First-principles data

| compound | space group | system | method | remark | result | measured |
|---|---|---|---|---|---|---|
| L12 Pd₃Y | Pm3̄m, cubic | - | DFT (PBEsol) | - | lattice parameter along the a axis 4.057 Å | a = 4.076 Å (ordered Cu3Au type) |
| amorphous InGaZnO4 (cooled at 270 K/ps) | - | Zn atom (bonded to 5 O; to 4 O without the defect; 3.47 Å from the defect) at an O vacancy holding one H (charge +1; as H on metal; the missing O was bonded to 1 In and 2 Ga; nearest metals Ga at 1.8 Å, Ga at 2.0 Å, In at 2.5 Å, In at 3.2 Å and Zn at 3.2 Å) | r2SCAN meta-GGA | not checked against measurements; a learned potential made the glass; includes a lasting rearrangement of the glass; without the cell's charged background, about 0.2 eV higher per unit of positive charge; with the core hole its sign may differ | Zn 1s binding energy shift in the initial-state approximation, relative to the Zn mean in the pristine film -0.20 eV; Zn 1s binding energy shift in the initial-state approximation, relative to the same atom without the defect 0.02 eV | - |
| aqueous conversion of [MnF(OH)(H2O)4]⁺ (octahedral, quintet) to [MnF(OH)(H2O)3]⁺ (square pyramidal, quintet) | - | balancing H2O in the liquid state | LC-ωPBE-D3(BJ)/SMD//B3LYP-D4 with no outer waters | not checked against measurements | standard Gibbs free energy change at 25 °C 16.8 kJ mol⁻¹ | - |
| single Rh adatom on the Al-terminated surface of the CsCl-type RhAl(210) slab | - | unreconstructed, termination with the lowest surface energy | r2SCAN + transition-state theory with r2SCAN vibrations | this method missed its lab check on pure metals' adatoms; a lower path may exist; uses lower magnetic states in which it wasn't relaxed | log10 D_defect (cm²/s) at 300 °C, ⊥ [001] -23.0; log10 surface mass diffusivity δD [cm³/s], stoichiometric crystal, across [001], 100 °C -50.5; log10 surface mass diffusivity δD [cm³/s], stoichiometric crystal, across [001], 300 °C -35.7; log10 surface mass diffusivity δD [cm³/s], stoichiometric crystal, across [001], 400 °C -31.6 | - |
| amorphous phase of In-Ga-Zn-O with 2:1:2 cation stoichiometry | - | In atom (with a share of the trapped electrons; neighbours O at 2.17, 2.24, 2.24 and 2.30 Å; nearest metal Zn at 2.71 Å; 3.9 Å from the defect) at interstitial H (charge -1; as a hydroxyl; nearest metals In at 2.6 Å, Zn at 2.7 Å, In at 2.7 Å, In at 2.7 Å and In at 2.8 Å) | LAK on r2SCAN geometries | such values missed their lab check, which had only other elements; a learned potential made the glass; it may ionize in a larger cell; metals trap two of the electrons, and in HSE06 such forms are almost never as stable as charge +1; includes a lasting rearrangement of the glass | C_Q(¹¹⁵In) -277 MHz; asymmetry parameter η of the electric field gradient tensor 0.45 | - |
| a-SiO₂ (F coverage: 4.1 nm⁻²) | - | reaction HfCl4 → HfCl3* + Cl* (opening one of the surface's Si-O bonds), A = 1.45 nm², P = 10 Pa | transition-state theory on optB88-vdW//r2SCAN+rVV10 | r2SCAN+rVV10 missed its lab check on sticking probabilities; one patch of a glass that a learned potential made; the product can fall back, so it assumes a further step that takes 1 s; the slab has a lower form; with estimated vibrations | log10 of the net rate per site in s⁻¹ at 150 °C, ignoring competing reactions -7.5; log10 of the net rate per site in s⁻¹ at 250 °C, ignoring competing reactions -7.3; log10 of the net rate per site in s⁻¹ at 350 °C, ignoring competing reactions -8.2; log10 of the net rate per site in s⁻¹ at 450 °C, ignoring competing reactions -8.9 | - |
| amorphous ternary oxide containing indium and gallium in a mole ratio of 1 to 1 | - | In atom (bonded to 4 O; 3.64 Å from the defect) at an O vacancy holding one H (charge -1; as H on metal; the missing O was bonded to 3 In; nearest metals In at 1.6 Å, In at 2.1 Å, Ga at 3.1 Å, In at 3.5 Å and In at 3.6 Å) | r2SCAN meta-GGA | such values missed their lab check, which had only other elements; a learned potential made the glass; it may ionize in a larger cell; metals trap two of the electrons, and in HSE06 such forms are almost never as stable as charge +1 | C_Q(¹¹⁵In) -312 MHz; asymmetry parameter η of the electric field gradient tensor 0.89 | - |
| the gas-phase reaction AlMe2Cl(PH3) → AlMe2Cl + PH3 | - | - | r2SCAN-D4//PBE0-D3(BJ) | this method missed its lab check | ΔH_diss(298 K) of the bond 52.4 kJ mol⁻¹ | - |